Computed values

Sr3Si2B6O16 (space group P-1), holes by HSE06 + spin-orbit coupling (remark: The holes are so heavy that they may hop rather than move in bands, which the calculation assumes) -> Seebeck coefficient at 900 K (doping 1e+18 per cm³) 829 μV/K, Seebeck coefficient at 900 K (doping 1e+19 per cm³) 630 μV/K, Seebeck coefficient at 900 K (doping 1e+20 per cm³) 432 μV/K, Seebeck coefficient at 900 K (doping 1e+21 per cm³) 231 μV/K
BaAuAs (space group P6$_{3}$/mmc, No. 194), electron transport by r2SCAN + spin-orbit coupling (remark: The undoped crystal's own electrons and holes change the coefficient by 10 μV/K or more up to 10²⁰ per cm³ at 300 K, up to 10²⁰ at 600 K and up to 10²⁰ at 900 K, and the second set's often at heavier doping and lower temperature too. Those values, of which some even have their sign reversed, hang on the overlap, and on giving electrons and holes the same relaxation time. r2SCAN can close a real gap) -> Seebeck coefficient at 900 K (doping 1e+18 per cm³) -25 μV/K, Seebeck coefficient at 900 K (doping 1e+19 per cm³) -28 μV/K, Seebeck coefficient at 900 K (doping 1e+20 per cm³) -56 μV/K, Seebeck coefficient at 900 K (doping 1e+21 per cm³) -71 μV/K
Cu$_{2}$ZnSnTe$_{3}$Se (space group Cm, No. 8), p-type carriers by r2SCAN + spin-orbit coupling (remark: The undoped crystal's own electrons and holes change the coefficient by 10 μV/K or more up to 10²⁰ per cm³ at 300 K, up to 10²⁰ at 600 K and up to 10²⁰ at 900 K, and the second set's often at heavier doping and lower temperature too. Those values, of which some even have their sign reversed, hang on the overlap, and on giving electrons and holes the same relaxation time. r2SCAN can close a real gap. HSE06 gives these bands a gap of 0.27 eV) -> Seebeck coefficient at 900 K (doping 1e+18 per cm³) -11 μV/K, Seebeck coefficient at 900 K (doping 1e+19 per cm³) -3 μV/K, Seebeck coefficient at 900 K (doping 1e+20 per cm³) 64 μV/K, Seebeck coefficient at 900 K (doping 1e+21 per cm³) 111 μV/K
Rb$_{4}$OBr$_{2}$ (space group I4/mmm, No. 139), p-type carriers by r2SCAN + spin-orbit coupling (remark: The undoped crystal's own electrons and holes change the coefficient by 10 μV/K or more up to 10¹⁹ per cm³ at 900 K, and the second set's often at heavier doping and lower temperature too. Those values hang on the gap, and on giving electrons and holes the same relaxation time. r2SCAN usually makes a gap too narrow. HSE06 gives these bands a gap of 1.71 eV) -> Seebeck coefficient at 900 K (doping 1e+18 per cm³) 178 μV/K, Seebeck coefficient at 900 K (doping 1e+19 per cm³) 572 μV/K, Seebeck coefficient at 900 K (doping 1e+20 per cm³) 389 μV/K, Seebeck coefficient at 900 K (doping 1e+21 per cm³) 188 μV/K
Y4Ti3O12 (space group P-1), electrons by r2SCAN + spin-orbit coupling (remark: The electrons are so heavy that they may hop rather than move in bands, which the calculation assumes) -> Seebeck coefficient at 900 K (doping 1e+18 per cm³) -784 μV/K, Seebeck coefficient at 900 K (doping 1e+19 per cm³) -586 μV/K, Seebeck coefficient at 900 K (doping 1e+20 per cm³) -387 μV/K, Seebeck coefficient at 900 K (doping 1e+21 per cm³) -187 μV/K
PtGeSe$_{4}$ (space group C2/m, No. 12), p-type carriers by HSE06 + spin-orbit coupling -> Seebeck coefficient at 900 K (doping 1e+18 per cm³) 479 μV/K, Seebeck coefficient at 900 K (doping 1e+19 per cm³) 394 μV/K, Seebeck coefficient at 900 K (doping 1e+20 per cm³) 209 μV/K, Seebeck coefficient at 900 K (doping 1e+21 per cm³) 83 μV/K
ZnPSeS2 (space group C2/m), holes by r2SCAN + spin-orbit coupling -> Seebeck coefficient at 900 K (doping 1e+18 per cm³) 708 μV/K, Seebeck coefficient at 900 K (doping 1e+19 per cm³) 510 μV/K, Seebeck coefficient at 900 K (doping 1e+20 per cm³) 313 μV/K, Seebeck coefficient at 900 K (doping 1e+21 per cm³) 130 μV/K
SrAg$_{2}$Se$_{2}$ (space group P$\bar{3}$m1, No. 164), electron transport by r2SCAN + spin-orbit coupling -> Seebeck coefficient at 900 K (doping 1e+18 per cm³) -395 μV/K, Seebeck coefficient at 900 K (doping 1e+19 per cm³) -211 μV/K, Seebeck coefficient at 900 K (doping 1e+20 per cm³) -78 μV/K
ordered Mg$_{0.5}$Cd$_{0.5}$GeP$_{2}$ (space group I$\bar{4}$, No. 82), electron transport by r2SCAN + spin-orbit coupling -> Seebeck coefficient at 900 K (doping 1e+18 per cm³) -717 μV/K, Seebeck coefficient at 900 K (doping 1e+19 per cm³) -519 μV/K, Seebeck coefficient at 900 K (doping 1e+20 per cm³) -324 μV/K, Seebeck coefficient at 900 K (doping 1e+21 per cm³) -150 μV/K
LaYO2Te (space group I4mm), electrons by r2SCAN + spin-orbit coupling -> Seebeck coefficient at 900 K (doping 1e+18 per cm³) -779 μV/K, Seebeck coefficient at 900 K (doping 1e+19 per cm³) -581 μV/K, Seebeck coefficient at 900 K (doping 1e+20 per cm³) -382 μV/K, Seebeck coefficient at 900 K (doping 1e+21 per cm³) -177 μV/K
Cu2MgS2 (space group P-3m1), holes by r2SCAN + spin-orbit coupling -> Seebeck coefficient at 900 K (doping 1e+18 per cm³) 756 μV/K, Seebeck coefficient at 900 K (doping 1e+19 per cm³) 560 μV/K, Seebeck coefficient at 900 K (doping 1e+20 per cm³) 365 μV/K, Seebeck coefficient at 900 K (doping 1e+21 per cm³) 194 μV/K
LaCuMgSe$_{3}$ (space group P2$_{1}$/m, No. 11), electron transport by r2SCAN + spin-orbit coupling (remark: The undoped crystal's own electrons and holes change the coefficient by 10 μV/K or more up to 10¹⁸ per cm³ at 900 K, and the second set's often at heavier doping and lower temperature too. Those values hang on the gap, and on giving electrons and holes the same relaxation time. r2SCAN usually makes a gap too narrow. HSE06 gives these bands a gap of 1.49 eV) -> Seebeck coefficient at 900 K (doping 1e+18 per cm³) -528 μV/K, Seebeck coefficient at 900 K (doping 1e+19 per cm³) -374 μV/K, Seebeck coefficient at 900 K (doping 1e+20 per cm³) -188 μV/K, Seebeck coefficient at 900 K (doping 1e+21 per cm³) -68 μV/K
CuMg$_{2}$InSe$_{4}$ (space group Cm, No. 8), electron transport by HSE06 + spin-orbit coupling -> Seebeck coefficient at 900 K (doping 1e+18 per cm³) -404 μV/K, Seebeck coefficient at 900 K (doping 1e+19 per cm³) -218 μV/K, Seebeck coefficient at 900 K (doping 1e+20 per cm³) -83 μV/K
TaP (space group I41md), electrons by HSE06 + spin-orbit coupling -> Seebeck coefficient at 900 K (doping 1e+18 per cm³) -20 μV/K, Seebeck coefficient at 900 K (doping 1e+19 per cm³) -23 μV/K, Seebeck coefficient at 900 K (doping 1e+20 per cm³) -52 μV/K, Seebeck coefficient at 900 K (doping 1e+21 per cm³) -111 μV/K
bulk Janus 3R-MoSeS, electron transport by HSE06 + spin-orbit coupling -> Seebeck coefficient at 900 K (doping 1e+18 per cm³) -766 μV/K, Seebeck coefficient at 900 K (doping 1e+19 per cm³) -571 μV/K, Seebeck coefficient at 900 K (doping 1e+20 per cm³) -373 μV/K, Seebeck coefficient at 900 K (doping 1e+21 per cm³) -184 μV/K
Ti3O5(OH)2 (space group C2/m), holes by r2SCAN + spin-orbit coupling (remark: The holes are so heavy that they may hop rather than move in bands, which the calculation assumes) -> Seebeck coefficient at 900 K (doping 1e+18 per cm³) 878 μV/K, Seebeck coefficient at 900 K (doping 1e+19 per cm³) 680 μV/K, Seebeck coefficient at 900 K (doping 1e+20 per cm³) 482 μV/K, Seebeck coefficient at 900 K (doping 1e+21 per cm³) 284 μV/K
ordered BaTe$_{0.5}$Se$_{0.5}$ (space group R$\bar{3}$m, No. 166), electron transport by r2SCAN + spin-orbit coupling -> Seebeck coefficient at 900 K (doping 1e+18 per cm³) -638 μV/K, Seebeck coefficient at 900 K (doping 1e+19 per cm³) -440 μV/K, Seebeck coefficient at 900 K (doping 1e+20 per cm³) -247 μV/K, Seebeck coefficient at 900 K (doping 1e+21 per cm³) -90 μV/K
Bi$_{3}$InO$_{7}$ (space group C222$_{1}$, No. 20), p-type carriers by r2SCAN + spin-orbit coupling (remark: The undoped crystal's own electrons and holes change the coefficient by 10 μV/K or more up to 10¹⁹ per cm³ at 300 K, up to 10²⁰ at 600 K and up to 10²¹ at 900 K, and the second set's often at heavier doping and lower temperature too. Those values, of which some even have their sign reversed, hang on the gap, and on giving electrons and holes the same relaxation time. r2SCAN usually makes a gap too narrow. HSE06 gives these bands a gap of 0.39 eV) -> Seebeck coefficient at 900 K (doping 1e+18 per cm³) 1 μV/K, Seebeck coefficient at 900 K (doping 1e+19 per cm³) 3 μV/K, Seebeck coefficient at 900 K (doping 1e+20 per cm³) 28 μV/K, Seebeck coefficient at 900 K (doping 1e+21 per cm³) 148 μV/K
Ba$_{3}$Hf$_{2}$TiO$_{9}$ (space group P$\bar{3}$m1, No. 164), p-type carriers by HSE06 + spin-orbit coupling -> Seebeck coefficient at 900 K (doping 1e+18 per cm³) 848 μV/K, Seebeck coefficient at 900 K (doping 1e+19 per cm³) 650 μV/K, Seebeck coefficient at 900 K (doping 1e+20 per cm³) 452 μV/K, Seebeck coefficient at 900 K (doping 1e+21 per cm³) 254 μV/K
ordered BaHf$_{0.25}$Ti$_{0.75}$O$_{3}$ (space group I4mm, No. 107), electron transport by r2SCAN + spin-orbit coupling -> Seebeck coefficient at 900 K (doping 1e+18 per cm³) -706 μV/K, Seebeck coefficient at 900 K (doping 1e+19 per cm³) -508 μV/K, Seebeck coefficient at 900 K (doping 1e+20 per cm³) -315 μV/K, Seebeck coefficient at 900 K (doping 1e+21 per cm³) -154 μV/K
In2Te2S (space group I41md), electrons by r2SCAN + spin-orbit coupling -> Seebeck coefficient at 900 K (doping 1e+18 per cm³) -693 μV/K, Seebeck coefficient at 900 K (doping 1e+19 per cm³) -496 μV/K, Seebeck coefficient at 900 K (doping 1e+20 per cm³) -302 μV/K, Seebeck coefficient at 900 K (doping 1e+21 per cm³) -123 μV/K
antiperovskite Rb$_{3}$OBr, electron transport by r2SCAN + spin-orbit coupling (remark: The undoped crystal's own electrons and holes change the coefficient by 10 μV/K or more up to 10¹⁸ per cm³ at 900 K, and the second set's often at heavier doping and lower temperature too. Those values hang on the gap, and on giving electrons and holes the same relaxation time. r2SCAN usually makes a gap too narrow. HSE06 gives these bands a gap of 1.61 eV) -> Seebeck coefficient at 900 K (doping 1e+18 per cm³) -340 μV/K, Seebeck coefficient at 900 K (doping 1e+19 per cm³) -311 μV/K, Seebeck coefficient at 900 K (doping 1e+20 per cm³) -140 μV/K
SrTiGeO$_{5}$ (space group P2$_{1}$/c, No. 14), electron transport by r2SCAN + spin-orbit coupling -> Seebeck coefficient at 900 K (doping 1e+18 per cm³) -770 μV/K, Seebeck coefficient at 900 K (doping 1e+19 per cm³) -571 μV/K, Seebeck coefficient at 900 K (doping 1e+20 per cm³) -376 μV/K, Seebeck coefficient at 900 K (doping 1e+21 per cm³) -196 μV/K
Ba$_{2}$HfO$_{4}$ (space group Pbam, No. 55), p-type carriers by HSE06 + spin-orbit coupling -> Seebeck coefficient at 900 K (doping 1e+18 per cm³) 830 μV/K, Seebeck coefficient at 900 K (doping 1e+19 per cm³) 632 μV/K, Seebeck coefficient at 900 K (doping 1e+20 per cm³) 434 μV/K, Seebeck coefficient at 900 K (doping 1e+21 per cm³) 238 μV/K